Computed values

When COTe (R3m, no. 160) (+2% uniaxial strain along [11-20]) is calculated with HSE06+D3 (remark: doubtful: the differences between the cells may be largely numerical noise or rounding; without LO-TO splitting), the highest zone-center phonon frequency is 2033 cm⁻¹.
We ran SevenNet-0 (machine-learned potential) on Mg₂O₆SbY (R3, no. 146) (remark: without LO-TO splitting) and found that its highest zone-center phonon frequency is 665 cm⁻¹.
When SrMg2Au2Si2 (R-3m) is calculated with PET-MAD-S 1.6 (machine-learned potential) (remark: without LO-TO splitting), the highest zone-center phonon frequency is 285 cm⁻¹.
When PtS₆Se₂Zr₃ (R3̄m, no. 166) is calculated with MACE-MPA-0+D3(BJ) (machine-learned potential) (remark: without LO-TO splitting), the highest zone-center phonon frequency is 297 cm⁻¹.
We ran PBEsol on InO₃Sc (P6₃/mmc, no. 194) (remark: without LO-TO splitting) and found that its highest zone-center phonon frequency is 634 cm⁻¹.
We ran Stillinger-Weber (force field) on HgTe₆Zn₅ (P1, no. 1) (remark: doubtful: it relaxed to a cell whose proportions differ from the given one's by over 8%; without LO-TO splitting) and found that its highest zone-center phonon frequency is 243 cm⁻¹.
When Ge₂WZr₂ (P4/mbm, no. 127) is calculated with HSE12s (remark: without LO-TO splitting), the highest zone-center phonon frequency is 306 cm⁻¹.
We ran PET-OMat-S (machine-learned potential) on Mo₃NiW₂ (Pmmm, no. 47) (remark: without LO-TO splitting) and found that its highest zone-center phonon frequency is 234 cm⁻¹.